Formula	Space group	System	Functional	Result
TiMnTe₄	P3̄m1	+0.75% [112̄0]/[0001] shear strain	DFT-HSE06	density of states within about 0.2 eV of the Fermi level 0.381 states/eV per atom; spin polarisation near the Fermi level 70.09 %; largest spin moment on one atom 3.984 μB
Na₂Rh	Fm3̄m	at 1 GPa	DFT-r2SCAN	density of states within about 0.2 eV of the Fermi level 1.446 states/eV per atom; mean Fermi velocity 1.164 10⁵ m/s; largest spin moment on one atom 1.019 μB
SrZn₂Ag₃	P6/mmm	-	HSEsol	density of states within about 0.2 eV of the Fermi level 0.272 states/eV per atom
NaO3	P21	+0.5% uniaxial strain along [001]	vdW-DF-C09	density of states within about 0.2 eV of the Fermi level 1.124 states/eV per atom; energy relative to the unstrained cell -0.075 meV/atom; uniaxial stress, positive in tension 0.057 GPa
MnCo₄Ga₃	R3̄m	-1.2% (0001) biaxial strain	HISS	density of states within about 0.2 eV of the Fermi level 0.321 states/eV per atom; spin polarisation near the Fermi level -44.97 %; largest spin moment on one atom 4.160 μB
V3N	P6322	-	DFT-PBEsol	density of states within about 0.2 eV of the Fermi level 1.130 states/eV per atom
Sc₂CoIn	P4/mmm	-0.5% (100) biaxial strain	v2-sregTM	density of states within about 0.2 eV of the Fermi level 0.453 states/eV per atom; mean Fermi velocity 4.510 10⁵ m/s; spin polarisation near the Fermi level 7.12 %; largest spin moment on one atom 1.294 μB
Sr₂PdAg	R3m	-	DFT-PBEsol	density of states within about 0.2 eV of the Fermi level 0.606 states/eV per atom; mean Fermi velocity 4.832 10⁵ m/s; shear modulus (Hill average) 8.84 GPa; Young's modulus (Hill average) 23.61 GPa; elastic constant C11 59.79 GPa; elastic constant C12 39.76 GPa
Hf2ZrAg	P4/mmm	on the lattice of Hf2NbAg	WC	density of states within about 0.2 eV of the Fermi level 1.159 states/eV per atom; mean Fermi velocity 3.506 10⁵ m/s
TaWSe₃Te	P3m1	+1.5% (0001) biaxial strain	r2SCAN+rVV10	density of states within about 0.2 eV of the Fermi level 0.469 states/eV per atom; energy relative to the unstrained cell 6.216 meV/atom; mean in-plane stress, positive in tension 2.951 GPa
ZrMoC2	R3m	-	rev-vdW-DF2	density of states within about 0.2 eV of the Fermi level 0.703 states/eV per atom
Zr₃Cu	P4/mmm	-	HISS	density of states within about 0.2 eV of the Fermi level 0.507 states/eV per atom